Computed values

Task: estimate the AM05 result for CuRhAs (space group #216).
Answer: enthalpy of formation -0.09 eV atom⁻¹

Task: estimate the SevenNet-l3i5 (machine-learned potential) result for SnMgS₂ (space group #156).
Answer: enthalpy of formation -0.83 eV atom⁻¹